First-principles data

crystal & space group & system & method & total magnetic moment per cell [Bohr magnetons] & largest atomic spin magnetic moment [Bohr magnetons] \\
\hline
monoclinic GaAl$_{2}$N$_{3}$ & Cm & mercury at the gallium position (site 2 of 2), 1-in-6 replacement & PBE & 1 & 0.150 \\